- Y3PdZn2 (space group P4/mmm): HSE06 (remark: doubtful: it includes the strain energy of another functional's geometry) enthalpy of formation -0.61 eV atom⁻¹
- AlN (space group Fm-3m), Pd substituting for Al, 1 in 27: PBEsol net spin magnetisation per cell 1 μ_B, maximum site-projected spin moment 0.502 μ_B
- SrCa3Au2P2 (space group Cm): PET-OMat-S (machine-learned potential) speed of sound (shear waves, polycrystal) 1.859 km s⁻¹, Debye temperature (elastic) 201.9 K
- Ba-Ag-Al compound BaAg2Al (space group #166): PBEsol (remark: without LO-TO splitting) highest Γ-point phonon frequency 260 1/cm